WC predicts that Ti₂AgAl₈ (P4/mmm) has a density of states within about 0.4 eV of the Fermi energy of 0.420 states/eV per atom. HSE06 predicts that La₆SbAs₃Se₂ (C2) has a density of states within about 0.4 eV of the Fermi energy of 0.284 states/eV per atom.